SrSbAsO6 (P312) by optPBE-vdW → shear modulus (Hill average) 51.22 GPa, Young's modulus (Hill average) 131.6 GPa, elastic constant C11 232.8 GPa, elastic constant C12 101.7 GPa, elastic constant C13 51.33 GPa
Al7AuCa2 (#99) by PET-OMAD-S (machine-learned potential) → shear modulus (Hill average) 30.90 GPa, Young's modulus (Hill average) 79.83 GPa, elastic constant C11 90.21 GPa, elastic constant C12 45.96 GPa, elastic constant C13 45.34 GPa, elastic constant C33 127.6 GPa
RbCdBiBr3Cl3 (P1) by PBEsol → shear modulus (Hill average) 4.48 GPa, Young's modulus (Hill average) 11.98 GPa, Poisson's ratio (Hill average) 0.337, longitudinal speed of sound in a polycrystal 2.148 km/s, transverse speed of sound in a polycrystal 1.065 km/s
In2Ga4As3Sb3 (P3m1) by PET-OMat-S (machine-learned potential) → shear modulus (Hill average) 27.56 GPa, Young's modulus (Hill average) 69.20 GPa, elastic constant C11 89.00 GPa, elastic constant C12 29.30 GPa, elastic constant C13 22.74 GPa, elastic constant C33 96.99 GPa
BeMgGe2Sb4 (#82) by PBEsol → shear modulus (Hill average) 24.39 GPa, Young's modulus (Hill average) 62.90 GPa, elastic constant C11 70.89 GPa, elastic constant C12 38.97 GPa, elastic constant C13 38.03 GPa, elastic constant C33 75.88 GPa
V4WMn (#216) by MACE-MPA-0 (machine-learned potential) → shear modulus (Hill average) 69.21 GPa, Young's modulus (Hill average) 180.5 GPa, elastic constant C11 241.8 GPa, elastic constant C12 109.1 GPa, elastic constant C44 71.20 GPa, Poisson's ratio (Hill average) 0.304
Cd5MgSr (#119) by PET-MAD-S 1.6 (machine-learned potential) → shear modulus (Hill average) 20.40 GPa, Young's modulus (Hill average) 53.27 GPa, elastic constant C11 79.57 GPa, elastic constant C12 33.22 GPa, elastic constant C13 22.63 GPa, elastic constant C33 95.33 GPa
ZnHg3S2Te2 (#38) by PET-MAD-S 1.6+D3(BJ) (machine-learned potential) → shear modulus (Hill average) 15.79 GPa, Young's modulus (Hill average) 42.94 GPa, highest zone-centre vibration of the computed cell 263.2 cm⁻¹, Poisson's ratio (Hill average) 0.360, longitudinal speed of sound in a polycrystal 3.154 km/s, transverse speed of sound in a polycrystal 1.476 km/s
Zn3BeS4 (#115) by PET-OMAD-S (machine-learned potential) → shear modulus (Hill average) 39.27 GPa, Young's modulus (Hill average) 101.3 GPa, elastic constant C11 140.1 GPa, elastic constant C12 33.51 GPa, elastic constant C13 64.09 GPa, elastic constant C33 117.5 GPa
Pd2In3Mg2Sr (#8) by SevenNet-0 (machine-learned potential) → shear modulus (Hill average) 14.73 GPa, Young's modulus (Hill average) 40.49 GPa, highest zone-centre vibration of the computed cell 282.4 cm⁻¹, energy of mixing from SrMg5Pd2 and SrIn5Pd2 in the Immm structure -66.96 meV/atom, Poisson's ratio (Hill average) 0.374, longitudinal speed of sound in a polycrystal 3.452 km/s
HgPt3O6 (#65) by PBEsol → shear modulus (Hill average) 70.13 GPa, Young's modulus (Hill average) 189.9 GPa, Poisson's ratio (Hill average) 0.354, longitudinal speed of sound in a polycrystal 4.999 km/s, transverse speed of sound in a polycrystal 2.379 km/s
YScAg2 (Fm-3m) by PET-OMat-S (machine-learned potential) → shear modulus (Hill average) 20.06 GPa, Young's modulus (Hill average) 54.76 GPa, elastic constant C11 84.11 GPa, elastic constant C12 59.17 GPa, elastic constant C44 27.59 GPa, Poisson's ratio (Hill average) 0.365
InGaNAs (#31) by PET-OMAD-S (machine-learned potential) → shear modulus (Hill average) 45.30 GPa, Young's modulus (Hill average) 116.4 GPa, highest zone-centre vibration of the computed cell 550.0 cm⁻¹, Poisson's ratio (Hill average) 0.285, Vickers hardness (empirical estimate) 6.840 GPa, longitudinal speed of sound in a polycrystal 4.973 km/s
Mg2SbN (#166) by PET-OMat-S (machine-learned potential) → shear modulus (Hill average) 43.19 GPa, Young's modulus (Hill average) 106.3 GPa, elastic constant C11 179.0 GPa, elastic constant C12 94.67 GPa, elastic constant C13 -23.92 GPa, elastic constant C33 165.2 GPa
Pb4Sn2SeSTe4 (Cm) by r2SCAN → shear modulus (Hill average) 17.96 GPa, Young's modulus (Hill average) 44.72 GPa, Poisson's ratio (Hill average) 0.245, longitudinal speed of sound in a polycrystal 2.711 km/s, transverse speed of sound in a polycrystal 1.575 km/s, elastic Debye temperature 163.4 K
TiGaSi (Cmcm) by PET-OMAD-S (machine-learned potential) → shear modulus (Hill average) 85.46 GPa, Young's modulus (Hill average) 206.8 GPa, Poisson's ratio (Hill average) 0.210, longitudinal speed of sound in a polycrystal 6.510 km/s, transverse speed of sound in a polycrystal 3.945 km/s, elastic Debye temperature 530.0 K
ZnHgCd4Te6 (#156) by PBEsol → shear modulus (Hill average) 14.56 GPa, Young's modulus (Hill average) 39.16 GPa, elastic constant C11 61.76 GPa, elastic constant C12 34.06 GPa, elastic constant C13 27.99 GPa
In2B4P3Sb3 (P3m1) by PET-OMAD-S (machine-learned potential) → shear modulus (Hill average) 49.03 GPa, Young's modulus (Hill average) 123.8 GPa, elastic constant C11 148.1 GPa, elastic constant C12 51.69 GPa, elastic constant C13 45.31 GPa, elastic constant C33 206.3 GPa
Cu3VY2 (#166) by PET-OMat-S (machine-learned potential) → shear modulus (Hill average) 23.05 GPa, Young's modulus (Hill average) 62.84 GPa, elastic constant C11 107.6 GPa, elastic constant C12 59.29 GPa, elastic constant C13 58.57 GPa, elastic constant C33 121.4 GPa
Bi2CdCaCs2 (#115) by PBEsol → shear modulus (Hill average) 9.15 GPa, Young's modulus (Hill average) 23.44 GPa, elastic constant C11 37.11 GPa, elastic constant C12 8.43 GPa, elastic constant C13 11.35 GPa
Hg4SSe3 (Cm) by Stillinger-Weber (force field) → shear modulus (Hill average) 20.01 GPa, Young's modulus (Hill average) 53.56 GPa, Poisson's ratio (Hill average) 0.339, longitudinal speed of sound in a polycrystal 3.176 km/s, transverse speed of sound in a polycrystal 1.568 km/s, elastic Debye temperature 174.0 K
Co4Lu3Y (#8) by SevenNet-l3i5 (machine-learned potential) (remark: doubtful: it relaxed to a cell whose proportions differ from the given one's by over 8%) → shear modulus (Hill average) 16.44 GPa, Young's modulus (Hill average) 45.80 GPa, highest zone-centre vibration of the computed cell 190.9 cm⁻¹, energy of mixing from YCo and LuCo in the Cmcm structure 3.598 meV/atom, Poisson's ratio (Hill average) 0.393, longitudinal speed of sound in a polycrystal 3.152 km/s
TlCaO6Cl (#149) by PBEsol → shear modulus (Hill average) 33.17 GPa, Young's modulus (Hill average) 88.86 GPa, elastic constant C11 192.5 GPa, elastic constant C12 128.6 GPa, elastic constant C13 39.62 GPa
Cd2RbBO3Br2 (#155) by SevenNet-l3i5 (machine-learned potential) → shear modulus (Hill average) 8.20 GPa, Young's modulus (Hill average) 21.76 GPa, elastic constant C11 48.82 GPa, elastic constant C12 19.99 GPa, elastic constant C13 13.13 GPa, elastic constant C33 20.01 GPa